Computed values

When an O atom (bonded to 2 In, 1 Ga and 1 Zn; 2.71 Å from the defect) at an O vacancy holding one H (charge -1; as H on metal; the missing O was bonded to 2 In and 2 Zn; nearest metals Zn at 1.8 Å, Zn at 1.9 Å, In at 2.4 Å, In at 3.1 Å and Zn at 3.5 Å) in amorphous 2:1:3 indium-gallium-zinc oxide is calculated with HSE06 on r2SCAN geometries (remark: such values missed their lab check; a learned potential made the glass; the structure isn't a minimum in HSE06; it may ionize in a larger cell; metals trap two of the electrons, and in HSE06 such forms are almost never as stable as charge +1), the quadrupole coupling C_Q of ¹⁷O is -2.63 MHz.
We ran rev-vdW-DF2 on SiCl<sub>3</sub> on the Ni-terminated (100) surface of δ-Ni<sub>2</sub>Si (axes b < a < c) bearing 5.7 SiCl species per nm² (lateral cell area: 1.05 nm²) (remark: the layer rearranges into a higher form than its reference, and a lower one may exist) and found that its shortest bond from adsorbate Cl to surface Ni is 2.27 Å, its shortest bond from adsorbate Si to surface Ni is 2.29 Å and its longest Cl-Si bond length within the adsorbate is 2.21 Å.
When structurally amorphous W<sub>45</sub>Si<sub>30</sub>N<sub>25</sub> (melt-quenched, static structure) is calculated with r2SCAN + Kubo-Greenwood on PBEsol geometries (remark: this method missed its lab check on glasses; its elements have begun to separate, so it may depend on the cell's size; quenched so fast that a real film may be bonded otherwise; a learned potential made the glass), the residual resistivity is 267 μΩ cm.
When diffusion of the pair of substitutional Co and a vacancy on Si sites in bulk C54 TiSi2 is calculated with DFT-r2SCAN (remark: not checked against measurements), the migration barrier is 0.81 eV.
We ran ωB97M-V/SMD//B3LYP-D4 with 12 explicit outer waters on [Pd(C<sub>2</sub>O<sub>4</sub>)<sub>2</sub>]²⁻(aq) (square planar, singlet, ligand bound by 4 carboxyl O; ligand, in any protonation state: oxalate) and found that its total intrinsic atomic orbital charge on the outer waters is -0.47 e.
We ran ωB97X-D3(BJ) on the transition state of the gas-phase protolysis Ni(CH2CHCH2)Cp + (CH3)3CNH2 → Ni((CH3)3CNH)Cp + CH3CHCH2 (S = 0 pathway) and found that its H-C distance (forming bond) is 1.31 Å and its H-C Mayer bond order (forming bond) is 0.65.
When a Mg<sub>C</sub>-N<sub>C</sub> pair in carbon in No. 227 (charge 0, spin 1/2, about Cs symmetry, nucleus: Mg with 1 N at 1.80 Å and 11 C at 1.84 to 2.57 Å, part of the defect, 1.87 Å from the atom with the most spin) is calculated with r2SCAN on HSE06 geometries (remark: the isotropic part lacks core polarization), the isotropic ²⁵Mg hyperfine coupling a is 8.02 MHz and the axial ²⁵Mg hyperfine coupling b (A∥ = a + 2b) is -6.98 MHz.
When the gas-phase abstraction Ti(N(CH3)2)2Cl2 + SiH3 → Ti(N(CH3)2)2Cl + SiH3Cl is calculated with ωB97X-D3(BJ), the reaction entropy at 298 K and 1 bar is 9.2 J/(mol K) and the zero-point contribution to the reaction enthalpy is 6.6 kJ/mol.
We ran harmonic transition-state theory on optB88-vdW//rev-vdW-DF2 on the reaction Zr(CH3C(CH2)CH3)Cp2Cl* → ZrCp2Cl* + CH3C(CH2)CH3* on Al-terminated D023-ZrAl3(110) (remark: the same calculation in rev-vdW-DF2 missed its lab check on barriers; no saddle was found on the path) and found that its log10 of the forward rate constant in s⁻¹ (200 °C) is 11.7, its log10 of the forward rate constant in s⁻¹ (300 °C) is 12.1, its log10 of the forward rate constant in s⁻¹ (400 °C) is 12.4 and its log10 of the backward rate constant in s⁻¹ (300 °C, per site at unit coverages) is 4.8.
When Si3Ge (P-4m2) with N on 2.08% of the Ge sites (2.5×10²⁰ cm⁻³) (ordered alloy, periodic array of neutral dopants, at the undoped r2SCAN lattice, site symmetry m, no spin-orbit coupling) is calculated with DFT-r2SCAN (remark: not checked against measurements; another form is close in energy, and other methods may prefer it), the shift of the valence band edge on doping (aligned at the host's cores) is -0.012 eV, the spectral weight kept by the valence band edge is 94 %, the share of the valence band edge on N is 0.6 %, the spin splitting of the valence band edge (minority minus majority) is -0.007 eV, the shift of the conduction band edge on doping (aligned at the host's cores) is -0.021 eV and the spectral weight kept by the conduction band edge is 66 %.
When an O atom (bonded to 2 In and 2 Zn; 2.75 Å from the defect) at an O vacancy (charge +2; the missing O was bonded to 4 In; nearest metals In at 2.3 Å, In at 2.4 Å, In at 2.4 Å, Zn at 2.8 Å and In at 3.3 Å) in amorphous 1:1:2 indium-gallium-zinc oxide is calculated with DFT-r2SCAN (remark: not checked against measurements; a learned potential made the glass; includes a lasting rearrangement of the glass; without the cell's charged background, about 0.2 eV higher per unit of positive charge; with the core hole its sign may differ), the initial-state O 1s binding-energy shift (relative to its element's mean in the defect-free film) is -0.08 eV and the initial-state O 1s binding-energy shift (relative to the same atom without the defect) is 0.29 eV.
When Al(C<sub>2</sub>H<sub>5</sub>)<sub>2</sub>(NH<sub>2</sub>) + NH<sub>3</sub> → Al(C<sub>2</sub>H<sub>5</sub>)(NH<sub>2</sub>)<sub>2</sub> + C<sub>2</sub>H<sub>6</sub> (gas-phase protonolysis) is calculated with ωB97X-D3(BJ), the activation entropy at 298 K and 1 bar (from separated reactants, singlet path) is -137.0 J/(mol K) and the zero-point contribution to the activation enthalpy (from separated reactants, singlet path) is -4.4 kJ/mol.
We ran HSE06 on r2SCAN geometries on a Ga atom (bonded to 4 O; 2.87 Å from the defect) at an O vacancy holding one H (charge -1; as H on metal; the missing O was bonded to 3 Ga; nearest metals Ga at 1.6 Å, In at 2.2 Å, Ga at 2.3 Å, Ga at 2.9 Å and Ga at 3.4 Å) in amorphous ternary oxide containing indium and gallium in a mole ratio of 1 to 2 (remark: such values missed their lab check; a learned potential made the glass; metals trap two of the electrons, and in HSE06 such forms are almost never as stable as charge +1; the sign means little, as η is near 1) and found that its quadrupole coupling C_Q of ⁷¹Ga is -15.4 MHz.
We ran r2SCAN+rVV10 on t-HfO<sub>2</sub>(100) (space group P42/nmc) between Ta-terminated TaN(111) electrodes in short circuit (8 cation planes thick, clamped to the polar phase's lattice, pseudocubic indices, fourfold axis in the plane along the polar phase's long axis, rock-salt TaN strained to fit the film, abrupt single-domain model, planes counted from an interface, mean of both sides) (remark: not checked against measurements; an electrode reconstructed) and found that its mean cation Bader charge in cation plane 1 is 2.10 e, its mean cation Bader charge in cation plane 2 is 2.65 e, its mean cation Bader charge in cation plane 3 is 2.66 e and its mean cation Bader charge in cation plane 4 is 2.66 e.
We ran ωB97X-D3(BJ) on the exchange reaction HfH<sub>3</sub>(CH<sub>3</sub>O)(g) + AlH<sub>3</sub>(g) → HfH<sub>4</sub>(g) + AlH<sub>2</sub>(CH<sub>3</sub>O)(g) and found that its activation entropy at 298 K and 1 bar (from separated reactants, singlet path) is -151.2 J/(mol K) and its zero-point contribution to the activation enthalpy (from separated reactants, singlet path) is 13.6 kJ/mol.
We ran DFT-r2SCAN on a Ga atom (neighbours O at 1.85, 1.85 and 1.95 Å; H at 1.59 Å; nearest metal Ga at 3.09 Å; 1.59 Å from the defect) at an O vacancy holding two H (charge 0; as two H on metals; the missing O was bonded to 3 Ga; nearest metals Ga at 1.9 Å, Ga at 2.2 Å, Ga at 2.6 Å, Ga at 2.7 Å and Ga at 2.9 Å) in am-Ga<sub>2</sub>O<sub>3</sub> (remark: such values missed their lab check; a learned potential made the glass) and found that its quadrupole coupling C_Q of ⁷¹Ga is -26.8 MHz and its field-gradient asymmetry η is 0.77.
When a loss peak (mostly the Si-H stretch of SiH bonded to three Si) in the infrared difference spectrum (after less before, reacting groups only, field normal to the surface, 20 cm-1 line width) of the step Cl* + H* → HCl(g) (at neighbouring atoms of two dimers in one row (Si-Cl and Si-H)) on otherwise clean Si0.75Ge0.25(001)-2×1 (2.4 nm² cell) is calculated with r2SCAN+rVV10 (remark: the product may have lower forms), the harmonic wavenumber is 2178 cm-1.
We ran r2SCAN with half a core hole on an O atom (of a hydroxyl; neighbours Zn at 1.98 Å (which has 4 O), Zn at 2.15 Å (5 O), In at 2.33 Å (6 O); H at 0.983 Å; 0.98 Å from the defect) at interstitial H (charge +1; as a hydroxyl; nearest metals Zn at 2.4 Å, Zn at 2.4 Å, Zn at 2.5 Å, In at 2.8 Å and Ga at 2.8 Å) in amorphous 1:3:6 indium-gallium-zinc oxide (broadening = 1 eV, energy calibrated to expt. ZnO peak) (remark: such values missed their lab check; a learned potential made the glass; includes a lasting rearrangement of the glass) and found that its onset of the O K-edge absorption (where the cross-section reaches 0.25 Mb) is 533.71 eV, its centroid of the O K-edge absorption (over 528 to 548 eV) is 539.90 eV, its peak energy of the O K-edge absorption (1st of 2 peaks) is 535.6 eV and its peak energy of the O K-edge absorption (2nd of 2 peaks) is 539.5 eV.
When an Y<sub>Zr</sub>-H<sub>i</sub> pair in ordered Hf<sub>0.5</sub>Zr<sub>0.5</sub>O<sub>2</sub> in No. 7 (net magnetization 1 μB (q = -1), 0 μB (q = -2), metastable geometry for q = -2) is calculated with HISS (remark: one charge is never the lowest (negative U)), the mass-weighted displacement ΔQ between the charge states (-1/-2) is 6.39 amu^½ Å and the largest displacement of an atom between the charge states (-1/-2) is 0.74 Å.
We ran DFT-HSE06 on an added B atom (bonded to 3 N at 1.46 to 1.50 Å; 6.6 Å into the amorphous Si3N4 from the interface) at a Si dangling bond (backed by three N) with B in place of the Si (charge -2; 6.6 Å into the amorphous Si3N4 from the interface) in a stack of SiO<sub>2</sub> on the Si<sub>3</sub>N<sub>4</sub> substrate (remark: one small model of the interface; its carriers may lie in a trap of the stack's own) and found that its intrinsic-atomic-orbital (IAO) charge of B (ground state) is 0.43 e.
We ran CCSD(T) with measured sublimation enthalpies and rev-vdW-DF2's formation energy of the solid on the reaction Ti(N(CH3)2)4(g) + 7 AlH3(N(CH3)3)(g) → Al3Ti(s) + 4 AlH2(N(CH3)2)(g) + 7 N(CH3)3(g) + 13/2 H2(g) and found that its reaction enthalpy at 298 K is 2.59 eV.
We ran DFT-PBEsol on diffusion of the pair of substitutional Al and a vacancy on Si sites along the (011) twin boundary in MnP-type NiSi (remark: not checked against measurements) and found that its migration barrier (along [100]) is 1.35 eV, its migration barrier (along [01-1]) is 1.35 eV, its migration barrier in the easiest direction minus the bulk's is -0.18 eV and its migration barrier in the easiest direction minus the bulk's, plus the segregation energy is -0.49 eV.
When a surface Si atom (bonded to 3 Si, and to O of the adsorbate; 2.1 Å below the adsorbate-free surface's top heavy atom) beside reacted MoO2Cl2 (turned into BrCl2MoO2 (with Br from the slab, on Si)) on Si(100)-(2×1) with the dangling bond of every dimer atom saturated by one Br (coverage = 0.85/nm2) is calculated with HSE06 ΔSCF on r2SCAN+rVV10 geometries (remark: its lab check passed, but had no case like this; other products may be lower), the core-level Si 2p3/2 binding energy (from the vacuum level of the adsorbate-free surface, calibrated to one measured line) is 105.63 eV and the core-level Si 2p3/2 binding-energy shift (relative to the substrate's own line) is 0.81 eV.
We ran binary-encounter-Bethe (BEB) theory on G0W0 levels//ωB97X-D3(BJ) on gaseous Ru(C2H4) (name: (ethylene)ruthenium) (remark: not checked against measurements) and found that its total electron-impact ionization cross section at 50 eV is 14.7 Å², its total electron-impact ionization cross section at 70 eV is 15.0 Å², its total electron-impact ionization cross section at 100 eV is 14.4 Å², its total electron-impact ionization cross section at 200 eV is 11.2 Å², its total electron-impact ionization cross section at 500 eV is 6.55 Å² and its total electron-impact ionization cross section at 1000 eV is 3.96 Å².
We ran r2SCAN with HSE06 band edges on Mn on Sc's site in cubic Sc2O3 in Ia-3 (on the 8a site with 6 O neighbours at a mean 2.12 Å) (remark: such peaks were too low in GaN; this method missed its lab check on levels) and found that its emission peak if radiative (electron capture at charge +1) is 1.69 eV.
When an O atom (bonded to 2 In and 1 Ga; 2.83 Å from the defect) at interstitial H (charge +1; as a hydroxyl; nearest metals In at 2.6 Å, In at 2.6 Å, In at 2.6 Å, Ga at 2.7 Å and In at 2.8 Å) in amorphous In-Ga-Zn oxide (In:Ga:Zn = 3:1:1) is calculated with LAK on r2SCAN geometries (remark: such values missed their lab check; a learned potential made the glass; includes a lasting rearrangement of the glass), the quadrupole coupling C_Q of ¹⁷O is 5.60 MHz.
We ran DD-PBE0 on HSE06 geometries on an Al<sub>Hf</sub>-In<sub>Hf</sub> pair in monoclinic hafnium oxide in No. 14 (charge -1, spin 1/2, about C1 symmetry, nucleus: In with 6 O at 2.09 to 2.37 Å, part of the defect, 2.66 Å from the atom with the most spin) (remark: this charge is never the stable one) and found that its quadrupole coupling eQVzz/h of ¹¹⁵In is 288 MHz and its net spin on the atom (in its Voronoi cell) is 0.005 electrons.
When CH<sub>2</sub>CH(CH<sub>2</sub>)O on Rh(100) is calculated with rev-vdW-DF2, the net Bader charge on the adsorbate is -0.61 e, the work function change on adsorption (one adsorbate per 1.16 nm²) is -0.40 eV and the highest harmonic wavenumber of the adsorbate is 2995 cm-1.
When the Cd<sub>C</sub> defect in AlTi<sub>2</sub>C in No. 194 is calculated with DFT-r2SCAN (remark: not checked against measurements), the solution energy (against bulk Cd and diamond) is 8.29 eV.
When CH<sub>3</sub>CH<sub>2</sub>OH on Ir(111) with 1.9 hfac nm⁻² preadsorbed (1.61 nm² cell, hfac: hexafluoroacetylacetonate) is calculated with rev-vdW-DF2 (remark: this method missed its lab check on clean surfaces; the clean surface's cell may differ in width), the change in adsorption energy from the clean surface (positive if weaker) is -0.31 eV.
We ran RPBE on one Au adatom on F/TiN(111) (θ_F = 1 ML, F on the sites of the next N layer) (unreacted with the surface) (remark: the same calculation in r2SCAN+rVV10 missed its lab check; the intact adatom is only metastable; an idealized termination) and found that its binding energy against the free atom (positive if bound) is 0.06 eV.
We ran LC-ωPBE-D3(BJ)/SMD//B3LYP-D4 on neutral aqueous hydrolysis of Si(OH)<sub>2</sub>F–OSiH<sub>3</sub> (a cluster mimicking SiO<sub>2</sub>) at the Si–O bond (associative path, 1 extra explicit water, pure water) (remark: this method missed its lab check) and found that its Gibbs energy barrier at 25 °C (largest rise from the reactants or any minimum reached first) is 80.1 kJ/mol and its log10 of the Eyring rate per bond in s⁻¹ (25 °C, in pure water) is -1.2.